Crystal & Space group & Case & Theory & Remark & Result \\
\hline
rhombohedral ZnSn(BO₃)₂ & R3̄ & (0001) surface plane & r2SCAN meta-GGA & may be polar & surface energy σ 2.2 J/m2 \\
tetragonal Li₅Ba₃Ag₂ & P4/mbm & - & r2SCAN meta-GGA & - & magnetization M 0.0 μB per atom \\